Simulation summary

1. MnOsSi2 in P21, pressure: 6 GPa: DFT (PBEsol) longest distance from Os to its first shell of neighbours 2.841 Å, change in volume -2.319 %
2. OsRuZr8 in P-1: r2SCAN meta-GGA longest distance from Os to its first shell of neighbours 2.830 Å
3. Sr2Os4GeP3 in Amm2, at 12 GPa: r2SCAN meta-GGA longest distance from Os to its first shell of neighbours 2.443 Å, change in volume -10.44 %
4. Al4LaOs in Pmma, -1.2% (010) biaxial strain: r2SCAN meta-GGA longest distance from Os to its first shell of neighbours 2.673 Å, strain normal to the (010) plane 0.744 %